First-principles data

According to r2SCAN, orthorhombic V₆Cr₅Ge (space group Immm) has an average Bader charge of V of 0.52 e, an average Bader charge of Cr of -0.38 e and an average Bader charge of Ge of -1.25 e.
According to r2SCAN, tetragonal HoCr₂Si₂ (space group I4/mmm) has an average Bader charge of Ho of 1.58 e, an average Bader charge of Cr of 0.44 e and an average Bader charge of Si of -1.23 e.
At the r2SCAN level, hexagonal Sc₆RhSb₂ (space group P-62m) shows an average Bader charge of Sc of 1.33 e, an average Bader charge of Rh of -3.52 e and an average Bader charge of Sb of -2.23 e.
At the r2SCAN level, tetragonal YCm₄N₅ (space group I4/m) shows an average Bader charge of Y of 1.96 e, an average Bader charge of Cm of 1.74 e and an average Bader charge of N of -1.79 e.
According to r2SCAN, trigonal Na₂OsF₆ (space group P-31m) has an average Bader charge of Na of 0.91 e, an average Bader charge of Os of 2.37 e and an average Bader charge of F of -0.70 e.
At the r²SCAN+U level, monoclinic YMn₄Am₃O₁₂ (space group Pm) shows an average Bader charge of Y of 2.25 e, an average Bader charge of Mn of 1.79 e, an average Bader charge of Am of 2.10 e and an average Bader charge of O of -1.31 e.
At the r²SCAN+rVV10 level, orthorhombic Ba₂MnSe₄ (space group Pnma) shows an average Bader charge of Ba of 1.47 e, an average Bader charge of Mn of 1.01 e and an average Bader charge of Se of -0.99 e.
At the r2SCAN level, tetragonal Mg₅Ga₄Bi (space group P4/mmm) shows an average Bader charge of Mg of 1.51 e, an average Bader charge of Ga of -1.63 e and an average Bader charge of Bi of -1.05 e.